Simulation summary

PBEsol predicts that Rb₂VCl₄Br₂ [I4/mmm] has a B0 of 13 GPa.